## bare Ru(0001) versus amorphous Al2O3 with 7.2 OH per nm², initial uptake of tricarbonyl(trimethylenemethane)ruthenium after the inhibitor aniline (100 Pa; a full layer wherever it stays), precursor at 10 Pa
transition-state theory on rev-vdW-DF2//r2SCAN+rVV10 (no better than guessing on published processes) results
remark: this method missed its lab check on sticking probabilities; first steps on ideal surfaces, not a film's selectivity; one patch of a glass that a learned potential made; the limits are for a further step that takes 1 s or no time; the slab has a lower form; this approach missed its lab check on selectivity; uptake on Ru(0001) may be too high
lower bound on the orders of magnitude by which uptake is faster on Ru(0001) than on Al2O3 at 150 °C: 9.8
lower bound on the orders of magnitude by which uptake is faster on Ru(0001) than on Al2O3 at 250 °C: 9.0
lower bound on the orders of magnitude by which uptake is faster on Ru(0001) than on Al2O3 at 350 °C: 8.5
upper limit of log10 of the uptake rate on Ru(0001) over that on Al2O3 at 150 °C: 13.6
upper limit of log10 of the uptake rate on Ru(0001) over that on Al2O3 at 250 °C: 12.2
upper limit of log10 of the uptake rate on Ru(0001) over that on Al2O3 at 350 °C: 12.0